DFT results

formula; space group; method; mixing energy relative to CdHgS₂ and CdHgTe₂ in the I4̄2d structure [meV per atom]
CdHgTeS; Cc; DFT-HSE06; 19.73